{"formula": "Hf3Ge4Si2", "sg": "#21", "xc": "PET-OMat-S (machine-learned potential)", "ΔHf [eV per atom]": -0.4}
{"formula": "RbAuO(110) slab", "sg": "#139", "case": "7.0 Å thick film", "xc": "DFT-PBEsol", "nearest-neighbor distance averaged over all atoms [Å]": 2.263, "geometric slab thickness excluding atomic radii [Å]": 4.385, "shortest nearest-neighbor distance [Å]": 2.022}